Calculated properties

crystal, space group, method, result
Ag5SeF4, I4/m, r2SCAN, average atomic basin volume of silver from Bader analysis 17.7 Å^3; average atomic basin volume of selenium from Bader analysis 21.4 Å^3; average atomic basin volume of fluorine from Bader analysis 12.0 Å^3
PdFe2P, Cmcm, r2SCAN, ρ × λ (worst axis) 45.0 ×10⁻¹⁶ Ω m²
FeY2B10, Pbam, r2SCAN, imaginary part of the dielectric constant due to interband transitions at 0.5 eV 8.1; imaginary part of the dielectric constant due to interband transitions at 0.75 eV 11; imaginary part of the dielectric constant due to interband transitions at 1 eV 11; imaginary part of the dielectric constant due to interband transitions at 1.25 eV 9.2; imaginary part of the dielectric constant due to interband transitions at 1.5 eV 7.9; imaginary part of the dielectric constant due to interband transitions at 2 eV 11
SnNi5, Cmmm, r2SCAN, formation enthalpy -0.04 eV/atom